formula & system & functional & remark & result \\
\hline
InGaZnO$_4$ in the amorphous phase & O atom (bonded to 1 In and 2 Ga; 2.40 Å from the defect) at interstitial H (charge -1; as a hydroxyl; nearest metals Ga at 2.5 Å, Ga at 2.5 Å, Ga at 2.8 Å, Ga at 2.9 Å and In at 3.0 Å) & HSE06 on r2SCAN geometries & such values missed their lab check; a learned potential made the glass; metals trap two of the electrons, and in HSE06 such forms are almost never as stable as charge +1; includes a lasting rearrangement of the glass & ¹⁷O quadrupolar coupling constant C_Q 6.22 MHz \\
vacuum-separated ZrO$_2$ (-101) slab containing 8 cation layers and constructed from the monoclinic structure (space group P21/c) & surface peroxide formed by adding 3 O to each face of the 35 Å² cell & one-shot HSE06 on r2SCAN+rVV10 orbitals and geometries & this method missed its lab check; the k-mesh can miss a band edge & ionisation potential from the bulk valence band maximum averaged over the two faces 9.08 eV \\
perovskite CaTiO3 & (001) film at +1% biaxial strain, space group P21, pseudocubic axes a ≤ b & LDA & not checked against measurements; functionals disagree on how polar it is; the cell is polar, so this may be a frozen ferroelectric's response; its symmetry isn't settled & ionic polarization calculated from formal charges 2.8 μC cm⁻² \\
gas-phase reaction Hf(OMe)3(OiPr) → Hf(OH)(OMe)3 + propene & - & CCSD(T)//PBE0-D3(BJ) & not checked against measurements & 298 K reaction enthalpy 66.6 kJ mol⁻¹ \\
reaction SiClBr$_2$I(g) → SiClBr$_2$(g) + I(g) & - & CCSD(T)//ωB97X-D3(BJ) & not checked against measurements & BDE(0 K) 2.97 eV \\
the gas-phase silylation CuCl + SiH2Cl2 → Cu(SiHCl2) + HCl & - & transition-state theory with Eckart tunneling on CCSD(T)//ωB97X-D3(BJ) & not checked against measurements; its basis overbinds saddles with such heavy atoms, so the barrier is probably too low & log₁₀ of the second-order rate constant (cm³ molecule⁻¹ s⁻¹) in the infinite-pressure limit at 100 °C -23.3; log₁₀ of the second-order rate constant (cm³ molecule⁻¹ s⁻¹) in the infinite-pressure limit at 200 °C -21.1; log₁₀ of the second-order rate constant (cm³ molecule⁻¹ s⁻¹) in the infinite-pressure limit at 300 °C -19.6; log₁₀ of the second-order rate constant (cm³ molecule⁻¹ s⁻¹) in the infinite-pressure limit at 400 °C -18.5 \\
Si-terminated TiSi(210) (unit cell with b < c < a) with an adsorbed layer of N(CH$_3$)$_2$ & 0.97 nm² surface supercell & rev-vdW-DF2 & not checked against measurements; the surface itself rearranges; a forced packing, past saturation & adlayer formation energy per adsorbate at 7.2 nm⁻², from CH$_4$(g), NH$_3$(g) and H$_2$(g) 2.31 eV \\
gaseous Fe(CO)4 & name: tetracarbonyliron & ωB97M-V//ωB97X-D3(BJ) & a ground state's spin is unsure & root-mean-square orbital radius r$_{rms}$ of the electron removed by vertical ionization 1.5 Å \\